DFT results

When ZrPtAl [P63/mmc] is calculated with RPA@r2SCAN, the enthalpy of formation is -0.99 eV/atom.

When HfNiSi [P4/nmm] is calculated with PET-OMat-S (machine-learned potential), the enthalpy of formation is -0.81 eV/atom.

We ran HSE06 on Cs2RbTlPd2S4 [Cm] and found that its enthalpy of formation is -0.87 eV/atom.

When tetragonal ordered LiMg0.5Cd0.5Sb [P-4m2] is calculated with GGA-PBEsol, the enthalpy of formation is -0.46 eV/atom.

We ran GGA-PBEsol on orthorhombic La3LuSe4F4 [Imm2] and found that its enthalpy of formation is -2.86 eV/atom.

When rhombohedral Hf2PdTe6 [R-3] is calculated with LDA, the enthalpy of formation is -0.58 eV/atom.

When rhombohedral V2Cu2C [R-3m] is calculated with r2SCAN+D3(BJ)-ATM, the enthalpy of formation is -0.17 eV/atom.

We ran MS-PBEl on tetragonal Ag3In [I4/mmm] and found that its enthalpy of formation is -0.07 eV/atom.

We ran LAK on orthorhombic ordered Hg0.25Mg0.75Te0.5Se0.5 [Cmm2] and found that its enthalpy of formation is -0.89 eV/atom.

When Ta5Ti3C4 [Cm] is calculated with HSE06, the enthalpy of formation is -0.77 eV/atom.

We ran SOGGA on orthorhombic BeHg4STe4 [Imm2] and found that its enthalpy of formation is -0.14 eV/atom.

We ran SCAN+rVV10 on tetragonal Sr2TiPtO6 [I4/m] and found that its enthalpy of formation is -2.74 eV/atom.

When trigonal Mg6IrPd2 [P-3m1] is calculated with GGA-PBEsol, the enthalpy of formation is -0.37 eV/atom.

When monoclinic In2HfBr6 [C2/m] is calculated with PET-MAD-S 1.6 (machine-learned potential), the enthalpy of formation is -1.38 eV/atom.

We ran LDA on hexagonal CaInAsO [P6_3mc] (remark: doubtful: it includes the strain energy of another functional's geometry) and found that its enthalpy of formation is -1.58 eV/atom.

We ran LDA on Zn2Si2P3As [C2] and found that its enthalpy of formation is -0.28 eV/atom.

We ran GGA-PBEsol on trigonal W3TiV2C6 [P3m1] and found that its enthalpy of formation is -0.26 eV/atom.

When trigonal SrMg5P4 [P-3m1] is calculated with GGA-PBEsol, the enthalpy of formation is -0.81 eV/atom.

We ran WC on tetragonal Zr2AuZn [P4mm] and found that its enthalpy of formation is -0.37 eV/atom.

When BaCuZnAs2 [I-4m2] is calculated with r²SCAN, the enthalpy of formation is -0.69 eV/atom.

We ran r²SCAN on orthorhombic TaW3Si8 [Pmmm] and found that its enthalpy of formation is -0.33 eV/atom.

We ran AM05 on tetragonal TiMo2Pt [P4_2/mmc] (remark: doubtful: it includes the strain energy of another functional's geometry) and found that its enthalpy of formation is -0.33 eV/atom.

When tetragonal ordered Sr0.75Ca0.25RhSn [I4mm] is calculated with MS0 (remark: doubtful: it includes the strain energy of another functional's geometry), the enthalpy of formation is -0.67 eV/atom.

When monoclinic ordered Mg0.4Zn0.6O [Cm] is calculated with r2SCAN+rVV10, the enthalpy of formation is -2.15 eV/atom.

We ran HSE06 on Ga6N2P2BiSb [P1] and found that its enthalpy of formation is -0.12 eV/atom.

We ran SevenNet-l3i5 (machine-learned potential) on monoclinic K4Pd2S3O3 [Cm] and found that its enthalpy of formation is -0.63 eV/atom.

When hexagonal Ba2AgCuAs2 [P-6m2] is calculated with MS1, the enthalpy of formation is -0.82 eV/atom.

We ran GGA-PBEsol on tetragonal KTl2TaSe4 [I-42m] and found that its enthalpy of formation is -0.71 eV/atom.

When rhombohedral ScAuO2 [R-3m] is calculated with GGA-PBEsol, the enthalpy of formation is -2.27 eV/atom.

When tetragonal NiCu4 [I4/m] is calculated with GGA-PBEsol, the enthalpy of formation is 0.01 eV/atom.

When tetragonal K4OBrI [I4mm] is calculated with optB88-vdW, the enthalpy of formation is -1.82 eV/atom.

We ran optPBE-vdW on orthorhombic Sr2Mg2HfScPt4 [C222] and found that its enthalpy of formation is -0.95 eV/atom.